At the DFT-r2SCAN level, MgFe7Co24 (Pm-3m) shows a largest atom-resolved magnetic moment of 2.94 Bohr magnetons, a magnetisation μ_0M of 2.00 T, a spin polarization ratio at the Fermi energy (absolute value) of 53 % and a ferromagnetic stabilization energy relative to the lowest competing magnetic order of 56 meV per magnetic atom.
According to DFT-r2SCAN, Zr16HfPb15O48 (Cm, monoclinic) has a largest atom-resolved magnetic moment of 0.14 Bohr magnetons, a magnetisation μ_0M of 0.01 T and a spin polarization ratio at the Fermi energy (absolute value) of 19 %.
At the DFT-r2SCAN level, GdNa2KBr6 (P21, monoclinic) (remark: the magnetic order is undecided) shows a largest atom-resolved magnetic moment of 6.97 Bohr magnetons, a magnetisation μ_0M of 0.26 T and a ferromagnetic stabilization energy relative to the lowest competing magnetic order of 0.0 meV per magnetic atom.
According to DFT-r2SCAN, FeTi3As2 (Pmc21, orthorhombic) has a largest atom-resolved magnetic moment of 2.40 Bohr magnetons, a magnetisation μ_0M of 0.00 T, a spin polarization ratio at the Fermi energy (absolute value) of 0.00 % and a ferromagnetic stabilization energy relative to the lowest competing magnetic order of -10 meV per magnetic atom.
At the DFT-r2SCAN level, GaCo4Fe7 (Cmmm, orthorhombic) shows a largest atom-resolved magnetic moment of 2.97 Bohr magnetons, a magnetisation μ_0M of 2.14 T, a spin polarization ratio at the Fermi energy (absolute value) of 19 % and a ferromagnetic stabilization energy relative to the lowest competing magnetic order of 146 meV per magnetic atom.
According to r2SCAN+U, PbNi2F6 (P-31m) (remark: the magnetic order is undecided) has a largest atom-resolved magnetic moment of 1.75 Bohr magnetons, a magnetisation μ_0M of 0.00 T and a ferromagnetic stabilization energy relative to the lowest competing magnetic order of 0.0 meV per magnetic atom.
At the r2SCAN+U level, MgNi2O4 (I41/amd) shows a largest atom-resolved magnetic moment of 0.98 Bohr magnetons, a magnetisation μ_0M of 0.33 T and a ferromagnetic stabilization energy relative to the lowest competing magnetic order of 4 meV per magnetic atom.
At the r2SCAN+U+rVV10 level, Ni3Na2O5 (C2/m, monoclinic) (remark: the magnetic order is undecided) shows a largest atom-resolved magnetic moment of 1.44 Bohr magnetons, a magnetisation μ_0M of 0.48 T, a spin polarization ratio at the Fermi energy (absolute value) of 100 % and a ferromagnetic stabilization energy relative to the lowest competing magnetic order of 1 meV per magnetic atom.
At the DFT-r2SCAN level, VSrTeO6 (P-31c, trigonal) shows a largest atom-resolved magnetic moment of 0.77 Bohr magnetons, a magnetisation μ_0M of 0.00 T and a ferromagnetic stabilization energy relative to the lowest competing magnetic order of -7 meV per magnetic atom.
At the DFT-r2SCAN level, ZnCsF4 (C2/c, monoclinic) shows a largest atom-resolved magnetic moment of 0.30 Bohr magnetons, a magnetisation μ_0M of 0.00 T and a ferromagnetic stabilization energy relative to the lowest competing magnetic order of -11 meV per magnetic atom.
According to r2SCAN+U, K3MnV2O8 (C2/m) has a largest atom-resolved magnetic moment of 3.30 Bohr magnetons, a magnetisation μ_0M of 0.00 T and a ferromagnetic stabilization energy relative to the lowest competing magnetic order of -5 meV per magnetic atom.
At the DFT-r2SCAN level, Fe16Hf6Si7 (Fm-3m, cubic) shows a largest atom-resolved magnetic moment of 2.41 Bohr magnetons, a magnetisation μ_0M of 0.00 T, a spin polarization ratio at the Fermi energy (absolute value) of 0.00 % and a ferromagnetic stabilization energy relative to the lowest competing magnetic order of -18 meV per magnetic atom.